Computed values

Calculations on NaO₄PtRh [Imma] with hybrid DFT (HSE06) yield a calculated band gap of 2.8 eV.

With hybrid DFT (HSE06), we obtain for IrNa₆O₆ [R3̄] a calculated band gap of 2.4 eV.

Calculations on La₂ScSe₅Zn [Cmc2₁] with hybrid DFT (HSE06) yield a calculated band gap of 0.0 eV.

Calculations on CCo₂Ga₂La₂ [C2/m] with DFT (r2SCAN) yield a calculated band gap of 0.0 eV.

Calculations on lead cobalt tungstate (Pb₂CoWO₆) [C2/m] with hybrid DFT (HSE06) yield a calculated band gap of 2.9 eV.

With hybrid DFT (HSE06), we obtain for Na4Y3AsS8 [R-3m] a calculated band gap of 2.7 eV.

With DFT (r2SCAN), we obtain for InNY₃ [P6₃/mmc] a calculated band gap of 0.0 eV.

Calculations on BaEu2F8 [C2/m] with hybrid DFT (HSE06) yield a calculated band gap of 5.2 eV.